Computed values

crystal, symmetry, system, functional, result
PdNiMg4Ge2, P-6m2, -, SG4, V/N 17 A^3/atom
Cs2CdSnTeSe3, P21, -, r2SCAN, directionally averaged hole effective mass (harmonic mean) 0.773 m0; E − E(Cm ordering) -2.324 meV atom⁻¹
MgB4, Pnma, +2.4% biaxial strain in the (001) plane, HSE06, CBM effective mass 0.44 m0
Nb2GaC MAX phase, P63/mmc, +2.4% uniaxial strain along [11-20], WC, density of states N(E) averaged over approximately EF ± 0.2 eV 0.451 states/eV per atom
BaGeAs2O8, C2/m, -, v2-sregTM, calculated Eg 3.3 eV
In3CuPt2La3, P-62m, -, r2SCAN, density of states N(E) averaged over approximately EF ± 0.2 eV 0.566 states/eV per atom
LaGaN2, P3121, "-3.6% uniaxial strain along [0001], other dimensions held", PBEsol, calculated direct band gap 2.931 eV
TiHf3S4Se4, P-3m1, -, vdW-DF-cx, density of states N(E) averaged over approximately EF ± 0.4 eV 0.167 states/eV per atom
Y6N5F, C2/m, (001) in-plane biaxial strain of +2%, r2SCAN, a 6.127 angstrom; b 10.61 angstrom; lattice constant c 5.955 angstrom; calculated density 5.694 g cm⁻³; nearest-neighbor distance averaged over all atoms 2.384 angstrom; minimum first-shell coordination distance d_min of N 2.330 angstrom
Zn2CaCs2S4, C2/m, -, PBEsol, directionally averaged hole effective mass (harmonic mean) 0.759 m0; GH 19.87 GPa; Young's modulus (Voigt–Reuss–Hill average) 49.50 GPa; polycrystalline Poisson's ratio ν (Hill average) 0.245; polycrystalline longitudinal elastic wave velocity vl 3.804 km/s
MoTa3C4, Pm-3m, -, PBEsol, formation energy -0.5 eV/atom
NOCl (nitrogen oxychloride), Pnma, 2 GPa, MACE-MPA-0+D3(BJ) (machine-learned potential), V/N 17 A^3/atom